{"compound": "Ga5AlAgSr", "space_group": "P4mm", "method": "r²SCAN", "remark": "doubtful: the cell and its end members may not have kept one structure", "energy of mixing from SrAgAl6 and SrAgGa6 in the P4/mmm structure [meV/atom]": 13.76}